First-principles data

When Mn₂IrCo₂PtAl₂ in P4̄m2 is calculated with SevenNet-0 (machine-learned potential) (remark: without LO-TO splitting), the maximum zone-center phonon frequency (no LO-TO splitting) is 276 cm-1.
We ran GGA-PBEsol on InGaCdO₄ in R3m (on the lattice of InGaZnO4) (remark: without LO-TO splitting) and found that its maximum zone-center phonon frequency (no LO-TO splitting) is 708 cm-1.
When TiRuCo₂Si₅ in P3m1 is calculated with PET-OMat-S (machine-learned potential) (remark: without LO-TO splitting), the maximum zone-center phonon frequency (no LO-TO splitting) is 367 cm-1.
We ran GGA-PBEsol on Mg₂Pt₉Ir in P4/mmm (remark: without LO-TO splitting) and found that its maximum zone-center phonon frequency (no LO-TO splitting) is 294 cm-1.
When NpPt in Cmcm (+2% biaxial strain in the (001) plane) is calculated with GGA-PBEsol (remark: without LO-TO splitting), the maximum zone-center phonon frequency (no LO-TO splitting) is 127 cm-1.
We ran PET-OMat-S (machine-learned potential) on SrLuFe₂O₅ in P4/mmm (remark: without LO-TO splitting) and found that its maximum zone-center phonon frequency (no LO-TO splitting) is 590 cm-1.
We ran HSE on PbGa₂Se₂Te₂ in Cccm (remark: without LO-TO splitting) and found that its maximum zone-center phonon frequency (no LO-TO splitting) is 266 cm-1.
When Ba₆SiGeO₂ in P4/mmm is calculated with HSE (remark: without LO-TO splitting), the maximum zone-center phonon frequency (no LO-TO splitting) is 322 cm-1.